Computed values

Compound; Case; Functional; Remark; Work function [eV]
intermetallic Pt4AgCu5; (101) surface slab, about 8 Å thick ({501} on the underlying tetragonal axes), with Ru for the outermost Cu; r²SCAN; doubtful; 4.90